DFT results

Calculations on Ga substituting for Si (site 3 of 5) in Ge2Si5C [P3m1] (1 in 20) with DFT-r2SCAN yield a density of states within about 0.4 eV of the Fermi level of 0.096 states/eV per atom.
Calculations on orthorhombic Ni<sub>2</sub>Y<sub>5</sub>As [No. 69] with HSEsol yield a density of states within about 0.4 eV of the Fermi level of 0.646 states/eV per atom.
Calculations on a neutral gallium-on-lanthanum antisite defect in tetragonal GaLa<sub>2</sub>Sb<sub>4</sub> [No. 115] (28 atoms per supercell) with DFT-r2SCAN yield a density of states within about 0.4 eV of the Fermi level of 0.241 states/eV per atom.
Calculations on tetragonal Pt<sub>9</sub>MnLa<sub>2</sub> [No. 123] with DFT-r2SCAN yield a density of states within about 0.4 eV of the Fermi level of 0.631 states/eV per atom, a spin polarisation near the Fermi level of 4.89 % and a largest spin moment on one atom of 4.145 μB.
With mBEEF, we obtain for Heusler AlVMn<sub>2</sub> (remark: doubtful) a density of states within about 0.4 eV of the Fermi level of 0.562 states/eV per atom, a spin polarisation near the Fermi level of -88.71 % and a largest spin moment on one atom of 1.764 μB. Measurements on it find an ordered moment of 1.5 μB (L21, for Mn, 298 K, neutron powder diffraction).
Calculations on tetragonal PtCo<sub>2</sub>Fe [No. 123] with r2SCAN+rVV10 yield a density of states within about 0.4 eV of the Fermi level of 0.704 states/eV per atom, a spin polarisation near the Fermi level of -66.06 % and a largest spin moment on one atom of 3.160 μB.
Calculations on a boron-on-nitrogen substitution (site 1 of 2) in monoclinic ZrY<sub>5</sub>N<sub>6</sub> [No. 12] (on 1 of 18 sublattice sites) with DFT-PBEsol yield a density of states within about 0.4 eV of the Fermi level of 0.156 states/eV per atom.
With DFT-PBEsol, we obtain for triclinic Al<sub>2</sub>GaN<sub>2</sub>As [No. 1] a density of states within about 0.4 eV of the Fermi level of 0.073 states/eV per atom.
Calculations on a neutral indium vacancy (next to 2 P and 2 Sb) in orthorhombic In<sub>6</sub>NPSb<sub>4</sub> [No. 25] (24 atoms per supercell) with r2SCAN+SOC yield a density of states within about 0.4 eV of the Fermi level of 0.389 states/eV per atom.
Calculations on a neutral gallium-on-silicon antisite defect in hexagonal GaFe<sub>3</sub>Si<sub>2</sub> [No. 191] (36 atoms per supercell) with DFT-r2SCAN yield a density of states within about 0.4 eV of the Fermi level of 0.418 states/eV per atom, a spin polarisation near the Fermi level of -22.37 %, a net spin moment of the cell of 30.9 μB and a largest spin moment on one atom of 1.942 μB.
With DFT-HSE06, we obtain for W substituting for Pd (site 2 of 2) in TiAl3-type Pd3In [I4/mmm] (1 in 24) a density of states within about 0.4 eV of the Fermi level of 0.346 states/eV per atom.
With optB88-vdW, we obtain for Rh4Zn3Sb [I4/mmm] a density of states within about 0.4 eV of the Fermi level of 0.283 states/eV per atom.
Calculations on Pd4AgO8 [C2/m] with DFT-r2SCAN yield a density of states within about 0.4 eV of the Fermi level of 0.529 states/eV per atom.
With r2SCAN+D3(BJ)-ATM, we obtain for a neutral platinum vacancy in monoclinic Pt<sub>2</sub>IrS<sub>6</sub> [No. 12] (27 atoms per supercell) a density of states within about 0.4 eV of the Fermi level of 0.387 states/eV per atom.
With DFT-PBEsol, we obtain for Ca substituting for Y (site 2 of 3) in Mg4Y5Zn [P4/mmm] (10% Ca) a density of states within about 0.4 eV of the Fermi level of 0.985 states/eV per atom.
Calculations on Hf substituting for Nb in NbRu2Ni [P4/mmm] (1 in 8) with DFT-r2SCAN yield a density of states within about 0.4 eV of the Fermi level of 0.800 states/eV per atom.
With DFT-PBEsol, we obtain for a neutral carbon vacancy (site 2 of 2) in orthorhombic Ge<sub>2</sub>Si<sub>3</sub>C<sub>3</sub> [No. 38] (32 atoms per supercell) a density of states within about 0.4 eV of the Fermi level of 0.152 states/eV per atom.
With DFT-r2SCAN, we obtain for Ga substituting for Co in FeCoAl2 [P4/mmm] (1 in 8) (remark: doubtful) a density of states within about 0.4 eV of the Fermi level of 0.541 states/eV per atom, a spin polarisation near the Fermi level of -41.88 %, a net spin moment of the cell of 2.594 μB and a largest spin moment on one atom of 1.117 μB.
Calculations on trigonal Nb<sub>2</sub>Si<sub>3</sub>C<sub>5</sub> [No. 156] with HSEsol+SOC yield a density of states within about 0.4 eV of the Fermi level of 0.259 states/eV per atom.
With DFT-PBEsol, we obtain for a niobium-on-tantalum substitution in rhombohedral Mo<sub>3</sub>W<sub>2</sub>Ta<sub>3</sub> [No. 166] (on 1 of 12 sublattice sites) a density of states within about 0.4 eV of the Fermi level of 0.541 states/eV per atom.
Calculations on orthorhombic Cu<sub>11</sub>LiPt<sub>4</sub> [No. 47] (pair arrangement: intermediate) with DFT-r2SCAN yield a density of states within about 0.4 eV of the Fermi level of 0.419 states/eV per atom and an interaction energy of the pair (negative for attraction) of 0.086 eV.
With optB88-vdW, we obtain for a titanium-on-zirconium substitution in monoclinic ZrTe<sub>3</sub> (zirconium tritelluride) [No. 11] (on 1 of 8 sublattice sites) a density of states within about 0.4 eV of the Fermi level of 0.309 states/eV per atom.
With DFT-PBEsol, we obtain for a neutral rubidium vacancy (site 1 of 2) in hexagonal Mo<sub>3</sub>Rb<sub>2</sub>As<sub>3</sub> [No. 187] (32 atoms per supercell) a density of states within about 0.4 eV of the Fermi level of 0.605 states/eV per atom.
With r2SCAN+SOC, we obtain for a gallium-on-zinc substitution in monoclinic ZnLaC [No. 12] (on 1 of 8 sublattice sites) a density of states within about 0.4 eV of the Fermi level of 0.616 states/eV per atom.